First-principles data

Compound & Symmetry & System & Method & Result & experiment \\
\hline
In24RuAs7Te24 & Cm & - & r²SCAN+rVV10 & volume 34 Å^3/atom & - \\
lithium metatantalate & Pnma & - & r²SCANh & formation energy from the elements -2.8 eV/atom & LiTaO3 (hexagonal, R3c): formation enthalpy -1419.2 kJ/mol (298 K) \\
BiTh$_{2}$N$_{2}$(001) & I4/mmm & - & r2SCAN & vacuum work function 5.1 eV & - \\
ScMg$_{2}$In$_{3}$(131) & Cmmm & slab: large & RPBE & ΔE_Cl (RPBE) -1.84 eV; RPBE adsorption energy of OH -1.46 eV; RPBE-calculated ΔE$_{ads}$(Cl) − ΔE$_{ads}$(OH) -0.385 eV & - \\